## Ga impurity at the Σ7 (321)[-111] symmetric tilt grain boundary of face-centered cubic Al, replacing Al at the most compressed boundary site, coverage of one solute atom per 1.19 nm²
r²SCAN results
remark: this method missed its lab check
segregation energy from a substitutional site in bulk Al (negative if bound): -0.01 eV